We ran r²SCAN on BBeFeMn in Pmc21, orthorhombic and found that its E_form is -0.3 eV per atom.

We ran GGA-PBE on zinc fluoride (ZnF2) in Fd-3m, cubic and found that its E_form is -2.2 eV per atom. As measured, ZnF2 (P42/mnm) has a formation enthalpy of -764.4 kJ/mol, or -2.641 eV/atom (298 K, fluorine bomb calorimetry).

We ran r²SCAN on Zr6TcSn2 in P-62m and found that its E_form is -0.4 eV per atom.

We ran r²SCAN on CsNO4P2 in Cm, monoclinic and found that its E_form is -2.0 eV per atom.

We ran r2SCAN+U on H2Na2Ni3O10P2 in C2/m, monoclinic and found that its E_form is -1.9 eV per atom.

When Pb2FeVO6 in Amm2 is calculated with r2SCAN+U, the E_form is -1.8 eV per atom.

When Fe3MnSi2 in P-3m1, trigonal is calculated with r²SCAN, the E_form is -0.2 eV per atom.

We ran r2SCAN+rVV10 on InRbSe6Sn2 in P1, triclinic and found that its E_form is -0.7 eV per atom.

When cobalt (Co) in P-3m1, trigonal is calculated with r²SCAN, the E_form is 0.0 eV per atom. In the lab, Co (β, fcc, Fm-3m) shows a formation enthalpy of 0.11 kcal/mol, or 0.00477 eV/atom (298 K, relative to hexagonal α-Co).

When SrCaRh4Ge4 in P4/mmm (no spin) is calculated with r²SCAN, the E_form is -0.9 eV per atom.

We ran r2SCAN+rVV10 on manganese(IV) oxyhydroxide (MnO(OH)2) in Cm, monoclinic and found that its E_form is -1.5 eV per atom.

We ran r2SCAN+U on Co2NaO6V in Cm, monoclinic and found that its E_form is -1.7 eV per atom.